DFT results

According to HSE06 fit to orders, Monte Carlo, KCrV2O7 (space group P2/c, monoclinic) (transition: either) has a magnetic ordering temperature from HSE06 energy mapping of 8.0 K.